Simulation summary

formula  symmetry  system  method  result
Nb3TaCo4  P4/mmm  -  MS-PBEl  density of electronic states g(E) within roughly 0.2 eV on either side of the Fermi level 0.432 states/eV per atom; maximum local spin moment 1.626 μB
Fe1 Li1 Se2  R-3m, no. 166  -  PBEsol  density of electronic states g(E) within roughly 0.2 eV on either side of the Fermi level 0.935 states/eV per atom; mean carrier speed at the Fermi energy 1.162 10⁵ m/s; spin polarization ratio near the Fermi energy -96.60 %; maximum local spin moment 0.941 μB; E − E(I41/amd) -55.17 meV/atom
Cd6 Ge1 La2 Si1  Amm2, no. 38  -  HISS  density of electronic states g(E) within roughly 0.2 eV on either side of the Fermi level 0.209 states/eV per atom
Ti2SiN  R-3m  on the lattice of Ti2GeN  LDA  density of electronic states g(E) within roughly 0.2 eV on either side of the Fermi level 0.726 states/eV per atom; mean carrier speed at the Fermi energy 3.776 10⁵ m/s